r2SCAN run on Al3Ru2 (space group I4/mmm), Mo impurity, rich limits set by the pure elements or spontaneous vacancies, ignoring other compounds (remark: this method missed its lab check; this route is in doubt) finished: equilibrium activation energy Q for diffusion via Ru vacancies in the Ru-rich limit, measured from its lowest-energy site = 7.71 eV, equilibrium activation energy for diffusion by the Ru vacancy mechanism, relative to its most stable site (Al-rich limit) = 3.64 eV
optB86b-vdW on r2SCAN geometries run on RuTi (space group Pm-3m), dissolved Ir, rich limits set by the pure elements or spontaneous vacancies, ignoring other compounds (remark: the same calculation in r2SCAN missed its lab check; this route is in doubt) finished: equilibrium activation energy Q for diffusion via Ru vacancies in the Ru-rich limit, measured from its lowest-energy site = 6.98 eV, equilibrium activation energy for diffusion by the Ti vacancy mechanism, relative to its most stable site (Ru-rich limit) = 5.66 eV, equilibrium activation energy for diffusion by the Ru vacancy mechanism, relative to its most stable site (Ti-rich limit) = 5.45 eV, equilibrium activation energy Q for diffusion via Ti vacancies in the Ti-rich limit, measured from its lowest-energy site = 10.24 eV